Simulation summary

compound & system & theory & remark & Rh-N distance in the transition state (breaking bond) [Å] & N-H distance in the transition state (forming bond) [Å] & magnitude of the transition state's imaginary frequency (rigid slab) [cm-1] & net Bader charge on the adsorbate in the transition state [e] & zero-point correction to the forward barrier [eV] \\
\hline
the reaction Rh(Me-amd)* + H* → Rh* + HMe-amd* on Al/Rh-terminated RhAl(110) & HMe-amd: N,N'-dimethylacetamidine, Me-amd: N,N'-dimethylacetamidinate & rev-vdW-DF2 & the saddle is only one stage's, and another may be higher; a lower path, on which other bonds change too, may exist; DFT didn't follow the whole path & 2.16 & 1.51 & 750 & -1.03 & -0.03 \\